crystal; system; theory; remark; result
the asymmetric 60° grain boundary (3 1 -12)/(0 0 1) in D023 Al3Zr; -; r2SCAN + Landauer transport; this method missed its lab check on pure metals' clean boundaries; "resistance-area product 3.73 fΩ m²; mean reflection coefficient for electrons arriving from the (3 1 -12) grain 61.2 %; mean reflection coefficient for electrons arriving from the (0 0 1) grain 49.6 %; area-normalized Landauer conductance 0.1487 ×10¹⁵ S/m²"
symmetric tilt boundary on the (11-24) plane of hcp rhenium, rotation axis [1-100]; -; PBEsol + SOC + Landauer transport; the same calculation in r2SCAN missed its lab check; "resistance-area product 1.37 fΩ m²; mean electron reflection probability 57.7 %; area-normalized Landauer conductance 0.4224 ×10¹⁵ S/m²"
CsCl-type NiAl bicrystal misoriented by 35.4° with Ni-for-Al substitution at its asymmetric Σ27 (1 -4 1)/(-11 -4 5) boundary; lowest-energy of the configurations sampled, 7.66 antisite atoms nm⁻²; LAK + Landauer transport; "the same calculation in r2SCAN missed its lab check on pure metals' clean boundaries; may depend on the cell's size"; "resistance-area product 1.00 fΩ m²; mean reflection coefficient for electrons arriving from the (1 -4 1) grain 49.8 %; mean reflection coefficient for electrons arriving from the (-11 -4 5) grain 51.1 %; area-normalized Landauer conductance 0.5032 ×10¹⁵ S/m²"
the hcp Ru(0001) / 7 Cl atoms per nm² / hcp Ru(0001) junction; listed from the bottom up, close-packed rows parallel; LAK + Landauer transport; "the same calculation in r2SCAN missed its lab check on sharp joins of pure metals; an idealized interface"; "resistance-area product 1.02 fΩ m²; mean electron reflection probability 63.6 %; area-normalized Landauer conductance 0.6218 ×10¹⁵ S/m²"
asymmetric 21.8° grain boundary (1 -5 3)/(1 -17 5) (Σ21) in bcc Mo; -; PBEsol + Landauer transport; "the same calculation in r2SCAN missed its lab check; may not be converged"; "resistance-area product 0.808 fΩ m²; mean reflection coefficient for electrons arriving from the (1 -5 3) grain 49.8 %; mean reflection coefficient for electrons arriving from the (1 -17 5) grain 51.0 %; area-normalized Landauer conductance 0.6233 ×10¹⁵ S/m²"
the (104)[010] symmetric tilt grain boundary in C11b MoSi2; -; r2SCAN + Landauer transport; "this method missed its lab check on pure metals' clean boundaries; sensitive to the cell, as the crystal has few channels; may not be converged"; "resistance-area product 13.8 fΩ m²; mean electron reflection probability 65.4 %; area-normalized Landauer conductance 0.04745 ×10¹⁵ S/m²"
asymmetric 52.2° grain boundary (3 -4 0)/(2 -11 10) (Σ75) in fcc Au; -; PBEsol + SOC + Landauer transport; "the same calculation in r2SCAN missed its lab check; may depend on the cell's size; may not be converged"; "resistance-area product 0.296 fΩ m²; mean electron reflection probability 20.9 %; area-normalized Landauer conductance 0.7070 ×10¹⁵ S/m²"
C11b WSi2(110) / 4 atomic planes of rock-salt TiN(001) / C11b WSi2(110) junction; bottom-to-top order, 6:12:6 commensurate interface supercell (surface cells per layer), max. strain 2.3%, layer-to-layer twist of close-packed rows 3°, then 3°; PBEsol + Landauer transport; "the same calculation in r2SCAN missed its lab check on sharp joins of pure metals; an idealized interface; sensitive to the cell, as the crystal has few channels"; "resistance-area product 9.77 fΩ m²; mean electron reflection probability 56.9 %; area-normalized Landauer conductance 0.05829 ×10¹⁵ S/m²"
B1-TaN(111)/fcc-Rh(111) interface with Ta-terminated TaN; stacking from bottom to top, 3:4 coincidence cell, strain ≤ 0.1%, close-packed rows rotated by 30° from one crystal to the next; LAK + Landauer transport; "the same calculation in r2SCAN missed its lab check on sharp joins of pure metals; an idealized interface"; "resistance-area product 1.05 fΩ m²; mean electron reflectivity (incidence from the lower TaN) 62.3 %; mean electron reflectance for downward incidence from the upper Rh 71.4 %; area-normalized Landauer conductance 0.6338 ×10¹⁵ S/m²"
Σ59 (3 3 10)[1-10] symmetric tilt grain boundary in bcc Nb; -; PBEsol + Landauer transport; the same calculation in r2SCAN missed its lab check; "resistance-area product 0.734 fΩ m²; mean electron reflection probability 58.6 %; area-normalized Landauer conductance 0.7988 ×10¹⁵ S/m²"
W-terminated WC-type WC(0001) / bcc W(110) junction; stack given from the bottom up, 14/15 in-plane cell matching, maximum strain 1.4%, parallel close-packed rows; r2SCAN + Landauer transport; "this method missed its lab check on sharp joins of pure metals; an idealized interface"; "resistance-area product 6.18 fΩ m²; mean electron reflectivity (incidence from the lower WC) 48.2 %; mean electron reflectance for downward incidence from the upper W 86.7 %; area-normalized Landauer conductance 0.1092 ×10¹⁵ S/m²"
hcp Ru(0001) / D023 Al3Zr(114) junction; stacking from bottom to top, 28:3 coincidence cell, strain ≤ 1.1%, close-packed rows rotated by 13° from one crystal to the next; PBEsol + Landauer transport; "the same calculation in r2SCAN missed its lab check on sharp joins of pure metals; an idealized interface"; "resistance-area product 1.91 fΩ m²; mean electron reflectance for upward incidence from the lower Ru 83.0 %; mean reflection probability, electrons incident from upper Al3Zr 26.1 %; area-normalized Landauer conductance 0.2849 ×10¹⁵ S/m²"
asymmetric 43.2° grain boundary (5 -8 4)/(-10 -2 1) (Σ35) in fcc Cu; -; PBEsol + Landauer transport; "the same calculation in r2SCAN missed its lab check; a form of nearly equal energy has another resistance"; "resistance-area product 0.178 fΩ m²; mean reflection coefficient for electrons arriving from the (5 -8 4) grain 16.6 %; mean reflection coefficient for electrons arriving from the (-10 -2 1) grain 16.9 %; area-normalized Landauer conductance 0.9410 ×10¹⁵ S/m²"
Σ75 (3 -4 0)/(2 -11 10) asymmetric GB (52.2°) of CsCl-type RuAl with Ru occupying Al sites; lowest-energy of the configurations sampled, 1.5 antisite atoms nm⁻²; r2SCAN + Landauer transport; "this method missed its lab check on pure metals' clean boundaries; without spin, though a magnetic state lies lower"; "resistance-area product 1.37 fΩ m²; mean reflection coefficient for electrons arriving from the (3 -4 0) grain 65.0 %; mean reflection coefficient for electrons arriving from the (2 -11 10) grain 65.1 %; area-normalized Landauer conductance 0.4756 ×10¹⁵ S/m²"
the (31-43) twin boundary in hcp Zr; -; r2SCAN + Landauer transport; "this method missed its lab check; may depend on the cell's size"; "resistance-area product 3.36 fΩ m²; mean electron reflection probability 62.8 %; area-normalized Landauer conductance 0.1870 ×10¹⁵ S/m²"
the asymmetric 93° grain boundary (-1 -1 0)/(1 4 -3) in FeB-type TiSi; -; PBEsol + Landauer transport; "the same calculation in r2SCAN missed its lab check on pure metals' clean boundaries; a lower structure may exist"; "resistance-area product 5.45 fΩ m²; mean reflection coefficient for electrons arriving from the (-1 -1 0) grain 58.1 %; mean reflection coefficient for electrons arriving from the (1 4 -3) grain 58.4 %; area-normalized Landauer conductance 0.1068 ×10¹⁵ S/m²"
the Σ5 (210)[001] symmetric tilt grain boundary in fluorite CoSi2; -; LDA + Landauer transport; "the same calculation in r2SCAN missed its lab check on pure metals' clean boundaries; a lower structure may exist; its magnetic state is unsure"; "resistance-area product 4.75 fΩ m²; mean electron reflection probability 79.4 %; area-normalized Landauer conductance 0.1670 ×10¹⁵ S/m²"
interface of fcc Cu and R-3m CaSi2 with Cu(111) ∥ CaSi2(11-20); stacking from bottom to top, 12:1 coincidence cell, strain ≤ 1.4%, close-packed rows rotated by 1° from one crystal to the next; PBEsol + Landauer transport; "the same calculation in r2SCAN missed its lab check on sharp joins of pure metals; an idealized interface"; "resistance-area product 4.50 fΩ m²; mean electron reflectance for upward incidence from the lower Cu 87.7 %; mean reflection probability, electrons incident from upper CaSi2 36.2 %; area-normalized Landauer conductance 0.1375 ×10¹⁵ S/m²"
Σ5 (001) twist grain boundary in bcc W; -; PBEsol + Landauer transport; the same calculation in r2SCAN missed its lab check; "resistance-area product 1.88 fΩ m²; mean electron reflection probability 64.5 %; area-normalized Landauer conductance 0.3427 ×10¹⁵ S/m²"
Mo(110)/NbSi2(0001) contact (bcc Mo, C40 NbSi2); stacking from bottom to top, 11:4 coincidence cell, strain ≤ 2.4%, close-packed rows rotated by 11° from one crystal to the next; r2SCAN + Landauer transport; "this method missed its lab check on sharp joins of pure metals; an idealized interface"; "resistance-area product 2.23 fΩ m²; mean electron reflectance for upward incidence from the lower Mo 78.7 %; mean reflection probability, electrons incident from upper NbSi2 30.5 %; area-normalized Landauer conductance 0.2444 ×10¹⁵ S/m²"
Σ9(11 11 -1)/(-1-11)[1-10] asymmetric tilt GB in fcc Ir; -; PBEsol + Landauer transport; the same calculation in r2SCAN missed its lab check; "resistance-area product 0.577 fΩ m²; mean reflection coefficient for electrons arriving from the (11 11 -1) grain 54.5 %; mean reflection coefficient for electrons arriving from the (-1-11) grain 51.8 %; area-normalized Landauer conductance 0.9214 ×10¹⁵ S/m²"
Σ19 (532)[-111] symmetric tilt grain boundary in fcc Al; -; r2SCAN + Landauer transport; this method missed its lab check; "resistance-area product 0.351 fΩ m²; mean electron reflection probability 33.1 %; area-normalized Landauer conductance 0.9420 ×10¹⁵ S/m²"
Al-rich antiphase boundary on (1 1 1) with displacement vector 1/2[1 0 0] in fluorite PtAl2; -; PBEsol + SOC + Landauer transport; the same calculation in r2SCAN missed its lab check on pure metals' clean boundaries; "resistance-area product 0.706 fΩ m²; mean electron reflection probability 38.6 %; area-normalized Landauer conductance 0.5471 ×10¹⁵ S/m²"
(112) twinning boundary in the MnP-type phase of NiSi; -; PBEsol + Landauer transport; the same calculation in r2SCAN missed its lab check on pure metals' clean boundaries; "resistance-area product 1.98 fΩ m²; mean electron reflection probability 54.1 %; area-normalized Landauer conductance 0.2730 ×10¹⁵ S/m²"